First-principles data

Task: estimate the r2SCAN+U result for Ba₂MgV₂Si₄O₁₄ (P1, No. 1).
Answer: electrons per atom (filled shells, Ba 5p) 5.9, band centre from the valence band top (filled shells, Ba 5p) -12.82 eV, electrons per atom (filled shells, V 3d) 3.2, band centre from the valence band top (filled shells, V 3d) -2.70 eV, electrons per atom (filled shells, Si 3p) 0.9 and band centre from the valence band top (filled shells, Si 3p) -7.31 eV

Task: estimate the r2SCAN result for intermetallic Ni₅Pt₇ (C2, No. 5).
Answer: electrons per atom (filled shells, Ni 3d) 8.7, band centre from the Fermi level (filled shells, Ni 3d) -2.16 eV, electrons per atom (filled shells, Pt 5d) 9.0 and band centre from the Fermi level (filled shells, Pt 5d) -3.71 eV

Task: estimate the r2SCAN result for La₂Pd₆GeB (R-3m, No. 166).
Answer: electrons per atom (filled shells, La 5d) 1.9, band centre from the Fermi level (filled shells, La 5d) -2.83 eV, electrons per atom (filled shells, La 4f) 0.2, band centre from the Fermi level (filled shells, La 4f) -2.52 eV, electrons per atom (filled shells, Pd 4d) 9.2 and band centre from the Fermi level (filled shells, Pd 4d) -3.42 eV

Q: What does r2SCAN+rVV10 give for CdInPS (R3m)?
A: The electrons per atom (filled shells, Cd 4d) is 10, the band centre from the valence band top (filled shells, Cd 4d) is -8.11 eV, the electrons per atom (filled shells, In 5s) is 1.0, the band centre from the valence band top (filled shells, In 5s) is -6.05 eV, the electrons per atom (filled shells, In 5p) is 1.7 and the electrons per atom (filled shells, P 3p) is 4.0.

Q: What does r2SCAN+U give for SrLaMnNbO₆ (Pc, No. 7)?
A: The electrons per atom (filled shells, La 5d) is 1.2, the band centre from the valence band top (filled shells, La 5d) is -3.97 eV, the electrons per atom (filled shells, La 4f) is 0.2, the band centre from the valence band top (filled shells, La 4f) is -2.98 eV, the electrons per atom (filled shells, Mn 3d) is 5.2 and the band centre from the valence band top (filled shells, Mn 3d) is -2.37 eV.

Q: What does r2SCAN give for Y₃GeS₂ (Immm, No. 71)?
A: The electrons per atom (filled shells, Y 4d) is 2.0, the electrons per atom (filled shells, Ge 4s) is 1.3, the band centre from the Fermi level (filled shells, Ge 4s) is -8.59 eV, the electrons per atom (filled shells, Ge 4p) is 3.3, the band centre from the Fermi level (filled shells, Ge 4p) is -2.07 eV and the electrons per atom (filled shells, S 3p) is 4.7.

Task: estimate the r2SCAN result for BaRhAs₂ (barium rhodium arsenide) (Fmm2, No. 42).
Answer: electrons per atom (filled shells, As 4p) 3.8 and band centre from the Fermi level (filled shells, As 4p) -3.40 eV

Q: What does r2SCAN give for intermetallic CaYCu₂Ga₄ (Amm2, No. 38)?
A: The electrons per atom (filled shells, Y 4d) is 2.2, the band centre from the Fermi level (filled shells, Y 4d) is -2.64 eV, the electrons per atom (filled shells, Cu 3d) is 9.7, the band centre from the Fermi level (filled shells, Cu 3d) is -3.56 eV, the electrons per atom (filled shells, Ga 4s) is 1.2 and the band centre from the Fermi level (filled shells, Ga 4s) is -6.62 eV.

Q: What does r2SCAN+rVV10 give for Cs₃SnPSe₇ (P-1, No. 2)?
A: The electrons per atom (filled shells, Se 4p) is 4.6 and the band centre from the valence band top (filled shells, Se 4p) is -1.79 eV.

Q: What does r2SCAN+rVV10 give for K₂PI₅ (I4mm, No. 107)?
A: The electrons per atom (filled shells, K 3p) is 6.0, the band centre from the valence band top (filled shells, K 3p) is -13.40 eV, the electrons per atom (filled shells, P 3p) is 2.8, the electrons per atom (filled shells, I 5p) is 5.3 and the band centre from the valence band top (filled shells, I 5p) is -1.59 eV.

Q: What does r2SCAN give for intermetallic La₂ScIn₃ (P4/mmm, No. 123)?
A: The electrons per atom (filled shells, In 5s) is 1.2, the band centre from the Fermi level (filled shells, In 5s) is -5.56 eV, the electrons per atom (filled shells, In 5p) is 2.1 and the band centre from the Fermi level (filled shells, In 5p) is -1.91 eV.

Q: What does r2SCAN give for Sr2NdBiO6 (P21/c)?
A: The electrons per atom (filled shells, Nd 5d) is 1.3, the band centre from the valence band top (filled shells, Nd 5d) is -1.90 eV, the electrons per atom (filled shells, Bi 6s) is 1.0, the band centre from the valence band top (filled shells, Bi 6s) is -7.95 eV, the electrons per atom (filled shells, Bi 6p) is 1.1 and the band centre from the valence band top (filled shells, Bi 6p) is -3.33 eV.